Calculated properties

Crystal & System & Theory & Remark & Result \\
\hline
half-monolayer (2×1) phase of O in triply coordinated sites on Mo(110) & C atom (in C3H9Si; bonded to 3 H and Si; one of 3 alike) of reacted SiMe3(OMe) (split into C3H9Si (on O) and CH3O (on Mo)), surface concentration Γ = 0.89 nm⁻² & r²SCAN on r²SCAN+rVV10 geometries & other products may be lower & Bader charge of C (ground state) -0.78 e; Bader charge of C (with the core hole, counting its charge) -1.42 e; adsorbate's gain of Bader electrons with the core hole (which overstates the charge transfer) 0.26; range of the initial-state C 1s shifts over the like atoms (highest less lowest) 0.12 eV \\
dried a-SiO2 with strained, exposed Si atoms and 1.4 free OH groups per nm² & C atom (bonded to H, O and C) of intact adsorbed butanal, surface concentration Γ = 0.69 nm⁻² & r²SCAN on r²SCAN+rVV10 geometries & one small patch, and a learned potential made the glass; the surface is metastable, as it has a lower form; at best metastable, as a reacted form is lower & Bader charge of C (ground state) 0.82 e \\
Ru(0001), with a quarter layer of O in hcp hollows (2×2) & C atom (in C2H6N; bonded to 3 H and N; C-N 1.46 Å) of the adsorbed product of the step Ti(NMe2)4 → Ti(NMe2)3* + NMe2*, coverage 0.99 per nm² & r²SCAN on r²SCAN+rVV10 geometries & the product may have lower forms & Bader charge of C (ground state) 0.42 e; Bader charge of C (with the core hole, counting its charge) -0.74 e; adsorbate's gain of Bader electrons with the core hole (which overstates the charge transfer) 0.60 \\
a-Al2O3 with OH coverage of 7.2 nm⁻² & C atom (bonded to 2 O and C) of intact adsorbed acetic acid, surface concentration Γ = 0.90 nm⁻² & r²SCAN on r²SCAN+rVV10 geometries & one small patch, and a learned potential made the glass; the surface is metastable, as it has a lower form; less sure, as electrons probably drifted into a level that the hole pulls down & Bader charge of C (with the core hole, counting its charge) 0.51 e; adsorbate's gain of Bader electrons with the core hole (which overstates the charge transfer) 0.22 \\
bare (-111) surface of monoclinic HfO2 & C atom (bonded to H, 2 C and Ru; one of 7 alike) of intact adsorbed Ru(EtCp)2, surface concentration Γ = 0.76 nm⁻² & r²SCAN on r²SCAN+rVV10 geometries & - & Bader charge of C (ground state) -0.14 e; Bader charge of C (with the core hole, counting its charge) -1.23 e; adsorbate's gain of Bader electrons with the core hole (which overstates the charge transfer) 0.10; range of the initial-state C 1s shifts over the like atoms (highest less lowest) 0.27 eV \\
bare Ir(111) surface & C atom (bonded to H, O and 2 C) of intact adsorbed iPrOH, surface concentration Γ = 0.98 nm⁻² & r²SCAN on r²SCAN+rVV10 geometries & - & Bader charge of C (ground state) 0.42 e; Bader charge of C (with the core hole, counting its charge) -0.63 e; adsorbate's gain of Bader electrons with the core hole (which overstates the charge transfer) 0.38 \\